DFT results

C3H7MnNO7 in P212121 by r²SCAN+U+rVV10 -> electron band mass 7.00 m₀
tetragonal Cs2(N3)I in P4/mbm, No. 127 by r²SCAN+rVV10 -> electron band mass 0.64 m₀
Rb4Pb9 in P21/m by r²SCAN -> electron band mass 0.91 m₀
NaGaOSe in Pmc21 by r²SCAN -> electron band mass 0.26 m₀
orthorhombic MgHgSnS4 in Imma, No. 74 by r²SCAN -> electron band mass 0.14 m₀
monoclinic K3Y2AcO6 in C2/m, No. 12 by r²SCAN -> electron band mass 0.66 m₀
tetragonal Mn2ZrGe4O12 in P4/nbm, No. 125 by r²SCAN+U -> electron band mass 0.41 m₀
monoclinic PbSe2O5 in P2_1/c, No. 14 by r²SCAN -> electron band mass 2.60 m₀
tetragonal (NO)(BrF4) in I4cm, No. 108 by r²SCAN+rVV10 -> electron band mass 3.40 m₀
monoclinic HgZnP2O7 in C2, No. 5 by r²SCAN -> electron band mass 0.50 m₀
Rb2HgCdCl6 in I4/m by r²SCAN+rVV10 -> electron band mass 0.36 m₀
monoclinic Ba(SCN)2 in C2/c, No. 15 by r²SCAN -> electron band mass 2.20 m₀
monoclinic RbTlMnCl4 in P2_1/m, No. 11 by r²SCAN+U+rVV10 -> electron band mass 1.10 m₀
LiSr2BiO in P4/mmm by r²SCAN -> electron band mass 0.20 m₀
Ac2SnAt2 in R-3m by r²SCAN+rVV10 -> electron band mass 0.42 m₀
orthorhombic Ba3Sb4 in Fdd2, No. 43 by r²SCAN+rVV10 -> electron band mass 0.44 m₀